First-principles data

bare TiN(100) slab, dicarbonyl(cyclopentadienyl)(ethyl)ruthenium adsorbed on a full inhibitor layer of bis(dimethylamino)dimethylsilane (bound by SiMe2(NMe2)2 → SiC4H12N* + C2H6N*; 1.1 per nm²), less one molecule per cell,, 1.78 nm² cell by rev-vdW-DF2//r2SCAN+rVV10 (remark: not checked against measurements) => molecular adsorption energy (negative if bound) -0.81 eV
amorphous HfO2 with 6.7 OH/nm², H2O adsorbed on a full inhibitor layer of 1,2,4-triazole (bound by triazole + OH* → C2H2N3* + H2O; 4.2 per nm²), 1.19 nm² cell by r2SCAN+rVV10 (remark: this method missed its lab check on layers' densities and losses; one patch of a glass that a learned potential made) => molecular adsorption energy (negative if bound) -0.98 eV
Ru (0001), bare, HfCl4 adsorbed on a full inhibitor layer of p-toluidine (bound by toluidine → C7H8N* + ½ H2; 1.9 per nm²), less one molecule per cell,, 1.57 nm² cell by r2SCAN+rVV10 (remark: not checked against measurements) => molecular adsorption energy (negative if bound) -3.10 eV
W(110), with half a layer of O in threefold hollows (2×1), tetrakis(dimethylamido)hafnium adsorbed on a full inhibitor layer of aniline (bound by aniline → C6H6N* + ½ H2; 3.5 per nm²), 1.70 nm² cell by optB88-vdW//r2SCAN+rVV10 (remark: not checked against measurements) => molecular adsorption energy (negative if bound) -0.80 eV
amorphous SiO2 with 4.1 OH/nm², tris(methylcyclopentadienyl)yttrium adsorbed on a full inhibitor layer of (dimethylamino)trimethylsilane (bound by SiMe3(NMe2) + H* → SiC3H9* + C2H7N; 2.8 per nm²), less one molecule per cell,, 1.45 nm² cell by rev-vdW-DF2//r2SCAN+rVV10 (remark: not checked against measurements; one patch of a glass that a learned potential made; the slab has a lower form) => molecular adsorption energy (negative if bound) -0.86 eV